DFT results

* bcc Ca: LAK (remark: not checked against measurements; the lattice has imaginary phonons at 295 K in one or more functionals) SF, summed over both spins 28.5 Å⁻², average Fermi velocity 5.92 ×10⁵ m/s, density of states at the Fermi level 1.38 states/(eV atom)
* V2GaC (space group P63/mmc): TASK (remark: not checked against measurements) SF, summed over both spins 26.0 Å⁻², average Fermi velocity 4.03 ×10⁵ m/s, density of states at the Fermi level 0.560 states/(eV atom)
* B2 AgZn: TASK (remark: not checked against measurements) SF, summed over both spins 37.7 Å⁻², average Fermi velocity 16.7 ×10⁵ m/s, density of states at the Fermi level 0.219 states/(eV atom)
* rhodium silicide (Rh2Si) (space group Pnma): r2SCAN + spin-orbit coupling (remark: not checked against measurements) SF, summed over both spins 20.5 Å⁻², average Fermi velocity 2.65 ×10⁵ m/s, density of states at the Fermi level 0.773 states/(eV atom)
* beta-MoB (space group Cmcm): LAK (remark: not checked against measurements) SF, summed over both spins 41.7 Å⁻², average Fermi velocity 7.09 ×10⁵ m/s, density of states at the Fermi level 0.417 states/(eV atom)
* MoNi3 (space group Pmmn), with the a axis shorter than b: r²SCAN (remark: not checked against measurements) SF, summed over both spins 29.6 Å⁻², average Fermi velocity 3.22 ×10⁵ m/s, density of states at the Fermi level 0.779 states/(eV atom)
* Li-Ir-In compound Li2IrIn (space group F-43m): TASK (remark: not checked against measurements) SF, summed over both spins 25.8 Å⁻², average Fermi velocity 9.52 ×10⁵ m/s, density of states at the Fermi level 0.267 states/(eV atom)
* yttrium nickel silicide (YNi4Si) (space group Cmmm), cell chosen so that a < b: TASK (remark: not checked against measurements) SF, summed over both spins 27.2 Å⁻², average Fermi velocity 4.70 ×10⁵ m/s, density of states at the Fermi level 0.546 states/(eV atom)